Simulation summary

Crystal & Space group & Case & Method & Remark & Shortest Ru–Si bond length at peak stress among bonds present in the unstrained crystal [Å] & Maximum Ru–Si bond length at peak stress (bonds as defined in the unstrained crystal) [Å] \\
\hline
ruthenium monosilicide (RuSi) & Pm-3m, no. 221 & (100) biaxial tension, equal in-plane strains, zero out-of-plane normal stress & r2SCAN meta-GGA & past the first instability in r2SCAN & 2.72 & 2.72 \\